the CH₂OH adsorbate on the Ru(0001) slab with a pre-existing adlayer of 1.3 Cp rings/nm² (simulation cell of 1.59 nm² in the surface plane) was studied in r²SCAN+rVV10//rev-vdW-DF2 (remark: the same calculation in rev-vdW-DF2 missed its lab check on clean surfaces; the clean surface's cell may differ in width), where its change in E_ads with respect to the pristine surface (positive = less strongly bound) equals 0.07 eV.